Simulation summary

Formula	Space group	System	Functional	Remark	Result
ScPdIn5	P4/mmm	neutral Sc vacancy, 28-atom cell	r²SCAN	-	density of electronic states g(E) within roughly 0.4 eV on either side of the Fermi level 0.338 states/eV per atom
Cd<sub>4</sub>Sn<sub>5</sub>GeO<sub>16</sub>	P-1	neutral O vacancy (site 8 of 8), 26-atom supercell, referenced to the pure elements	GGA-PBEsol	-	E<sub>f</sub> 2.73 eV
CaLaAgSe<sub>3</sub>	P2<sub>1</sub>/m	-	r2SCAN+SOC	doubtful: it includes the strain energy of another functional's geometry	E<sub>form</sub> -1.72 eV/atom
TiCoNiGa	F-43m	-	AM05	-	density of electronic states g(E) within roughly 0.2 eV on either side of the Fermi level 0.922 states/eV per atom; average v<sub>F</sub> 2.504 10⁵ m/s; maximum local spin moment 0.000 μ_B
SrCaPdGa(110) slab	Amm2	film thickness 10.7 Å	r2SCAN+SOC	doubtful: it includes the strain energy of another functional's geometry	surface energy 0.71 J/m^2
ZnSiO<sub>3</sub>	Ibam	Ni atom occupying a Si lattice site, site fraction 1/8	GGA-PBEsol	-	substitution energy 8.91 eV
Gd<sub>2</sub>Pd<sub>6</sub>In	P-3m1	-	HSE	-	volume per atom 19.1 Å3/atom
YPd<sub>7</sub>Si<sub>2</sub>(100) slab	I4/mmm	film thickness 4.0 Å	HSE	-	work function 4.19 eV
YAgSn	-	(10-10) film, about 8 Å thick, with Au for the outermost Ag	vdW-DF-C09	-	work function 4.54 eV
AgInHfS<sub>3</sub>(010) slab	Cmcm	film thickness 22.5 Å	GGA-PBEsol	-	calculated band gap E<sub>g</sub> 0.41 eV
MoGaO<sub>3</sub>	C2/c	-	HISS	not the ground state	magnetic moment 0.60 μB per atom
Fe<sub>3</sub>B<sub>4</sub>	Immm	-	GAM	-	magnetic moment 0.67 μB per atom
Hf<sub>3</sub>PtSe<sub>8</sub>	P-3m1	neutral Hf vacancy (site 2 of 2), 36-atom supercell, referenced to the pure elements	PET-OMAD-S+D3(BJ) (machine-learned potential)	-	E<sub>f</sub> 7.09 eV
ScZr4Ru5	P4/mmm	(110) surface, 9.1 Å film	HSE	-	calculated band gap E<sub>g</sub> 0.00 eV
Zn<sub>2</sub>CdHg<sub>2</sub>Se<sub>2</sub>Te<sub>3</sub>	Cm	-	Stillinger-Weber (force field)	-	bulk modulus B<sub>0</sub> 53 GPa
Li<sub>4</sub>Ti<sub>4</sub>Pt<sub>4</sub>Al<sub>3</sub>Ga	I4mm	-	TM	doubtful: it includes the strain energy of another functional's geometry	formation energy referenced to the P4/nmm phases of LiTiPtGa and LiTiPtAl 1.534 meV per atom
YZnIn<sub>2</sub>	P4/mmm	La atom occupying an Y lattice site, site fraction 1/8	SG4	doubtful: it includes the strain energy of another functional's geometry	substitution energy 0.26 eV
TlNO<sub>2</sub>	P3<sub>1</sub>21	-	MGGAC	-	calculated band gap E<sub>g</sub> 1.78 eV
TiCoPtAl	R3m	Sc atom occupying a Ti lattice site, site fraction 1/8	GGA-PBEsol	doubtful: the moment doesn't fit the electron count, so bands are partly filled on this k-mesh	net spin magnetic moment per cell 0.663 μ_B; maximum local spin moment 1.229 μ_B
TeBr<sub>4</sub>	C2/c	neutral Br vacancy (2-fold site), supercell size: 30 atoms, chemical potential limit: Te-rich	rVV10	doubtful: it relaxed to a cell whose proportions differ from the given one's by over 8%	E<sub>f</sub> 1.02 eV
BaCaPtAl	R3m	Au atom occupying a Pt lattice site, 25% Au-doped	r2SCAN+D3(BJ)-ATM+SOC	-	density of electronic states g(E) within roughly 0.4 eV on either side of the Fermi level 0.861 states/eV per atom
LaY<sub>4</sub>Se<sub>5</sub>	R-3m	-	r²SCAN	-	cell length a 4.100 Å; lattice parameter c 51.01 Å
HfZrVTeSe<sub>5</sub>	P1	-	HISS	-	maximum local spin moment 1.869 μ_B
La<sub>2</sub>PdAl<sub>6</sub>(10-10) slab	P-3m1	film thickness 10.5 Å	HSE	-	density of electronic states g(E) within roughly 0.2 eV on either side of the Fermi level 0.348 states/eV per atom